DFT results

According to MACE-MPA-0 (machine-learned potential), Sn2RbTlO3 in R-3m, rhombohedral has a lowest optical phonon at the zone centre (negative if imaginary) of -75.74 cm⁻¹.
At the TM level, LiAsO2 in P21/m (remark: doubtful) shows a hole mass (harmonic mean over directions) of 1.488 m_e.
According to PBEsol, Pu2SOCl2 in P-4m2 (remark: doubtful) has a density of states within about 0.2 eV of the Fermi level of 1.646 states/eV per atom and a spin polarisation near the Fermi level of 100 %.
According to MACE-MPA-0 (machine-learned potential), VMg2PN4 in Fmm2, orthorhombic has an elastic Debye temperature of 639.8 K.
At the LDA level, Co6MoNb in P-6m2, hexagonal shows a density of states within about 0.2 eV of the Fermi level of 0.996 states/eV per atom.
Experiment gives unstrained CdSe (P63mc) a band gap of 1.7 eV (300 K). At the optB88-vdW level, wurtzite cadmium selenide (ε = +2.4% along [1-100], all other strain components zero) shows a computed band gap of 0.4 eV.
According to HSE06, Y4Sb3Bi in Cmmm, orthorhombic has a density of states within about 0.4 eV of the Fermi level of 0.088 states/eV per atom.
According to PBEsol, MoV2CrO6 in R3, rhombohedral has a density of states within about 0.2 eV of the Fermi level of 0.601 states/eV per atom, a spin polarisation near the Fermi level of -14.00 % and a largest spin moment on one atom of 1.756 μB.